Computed values

When a Ti atom occupying a Ge lattice site (Ti_Ge) in hexagonal GeSb₄Te₇ [P3̄m1, #164] (1 out of 4) is calculated with PBE0 (remark: doubtful: the moment doesn't fit the electron count, so bands are partly filled on this k-mesh), the theoretical widest gap near the Fermi level is 0.460 eV, the theoretical gap between filled and empty levels is 0.000 eV, the net spin moment of the cell is 1.5 μB and the largest spin moment on one atom is 1.001 μB. In the lab, GeSb4Te7 (amorphous) shows an optical gap of 0.5 eV (film, optical transmission).
We ran TASK on a Bi atom occupying a Sn lattice site (Bi_Sn) (4-fold site) in Sn₂GeSi₃N₈ [R3m, #160] (1 out of 4) and found that its theoretical gap between filled and empty levels is 0.000 eV.
When a H atom occupying an O lattice site (H_O) (site 3 of 3) in SnSr₂O₄ [P4₂/ncm, #138] (1 out of 16) is calculated with r²SCAN, the substitution energy is 5.52 eV.
We ran GGA-PBEsol on Al₄Ni₃Ru [P4/mmm, #123] and found that its bulk modulus is 182 GPa.
When the (100) surface of MgAc2O4 [I4/mmm] (9.8 Å film) is calculated with LDA, the ionization potential is 4.07 eV.
When the (100) surface of FePt2Ni [I-4m2] (5.6 Å film) is calculated with HISS (remark: doubtful), the spin polarisation near the Fermi level is -6.71 %.
We ran SOGGA11 on Sn₇Si₉ [Cm, #8] and found that its theoretical gap between filled and empty levels is 0.000 eV.
When NiIr₄Mo₅ [P4/mmm, #123] is calculated with HSE06 (remark: doubtful: it includes the strain energy of another functional's geometry), the formation energy is -0.22 eV per atom.
When a neutral Ge-on-Si antisite (site 6 of 6) in GeSi5 [R3] (48-atom cell, Si-rich) is calculated with LDA (remark: doubtful: it includes the strain energy of another functional's geometry), the formation energy is -0.11 eV.
When a neutral H interstitial in MgHgTe2 [P-4m2] (32-atom cell, from the pure elements) is calculated with GGA-PBEsol (remark: doubtful), the formation energy is 1.15 eV.
When Lu₂SiGeO₇ [Cm, #8] is calculated with LDA (remark: doubtful: it includes the strain energy of another functional's geometry), the formation energy is -3.17 eV per atom.
We ran GAM on a (100)-oriented surface of GaIn₄As₄Sb [Imm2, #44] (slab thickness = 8.6 Å) (remark: doubtful: it includes the strain energy of another functional's geometry) and found that its surface energy is 0.35 J/m².
When a (112̄0)-oriented surface of AlAuNb [P6̄m2, #187] (slab thickness = 13.1 Å) is calculated with LDA (remark: doubtful: it includes the strain energy of another functional's geometry), the surface energy is 1.99 J/m².
When a (110)-oriented surface of CuSc₂Se [Cmcm, #63] (slab thickness = 10.8 Å) is calculated with r²SCAN, the surface energy is 1.36 J/m².
When the (10-10) surface of NaGeSb [P63mc] (7.0 Å film) is calculated with GGA-PBEsol, the theoretical smallest direct gap is 0.738 eV.
When Au₄CuBa₂Sb₃ [P4̄m2, #115] is calculated with HSE06, the theoretical band gap is 0.00 eV.